Calculated properties

Formula, Space group, System, Theory, Remark, top zone-centre optical mode [cm^-1]
Cu4TiTe4, "I-42m, #121", external pressure of 2 GPa, PBEsol, without LO-TO splitting, 291
SrCu3, "R-3m, #166", -, PET-OMat-S (machine-learned potential), without LO-TO splitting, 222
ordered Cd0.25Zn0.75Se, "P-4m2, #115", -, r2SCAN, without LO-TO splitting, 231
TaW3, "Immm, #71", +1% equibiaxial strain in (001), EAM (force field), without LO-TO splitting, 218
CaNiAuSi2, I-4m2, -, PBEsol, without LO-TO splitting, 411
A15 Fe, "Pm-3n, #223", "ε_biax = +2.4% in the (001) plane, all other strains zero", r2SCAN, without LO-TO splitting, 378
RaSrSTe, "R3m, #160", under uniaxial strain of +3% in the [0001] direction, PBEsol, without LO-TO splitting, 176
HfV3Al2C2, "P3m1, #156", -, PET-OMat-S (machine-learned potential), without LO-TO splitting, 657
CsGaH4, F-43m, -, PBEsol, without LO-TO splitting, 1778
ScLiO2, "P63/mmc, #194", -, PBEsol, without LO-TO splitting, 922
SrCuAs, "P63/mmc, #194", -, PBEsol, without LO-TO splitting, 208
ordered K0.5Na0.5Mg0.25Zn0.75P, "Fmm2, #42", under uniaxial strain of +3% in the [100] direction, PBEsol, without LO-TO splitting, 336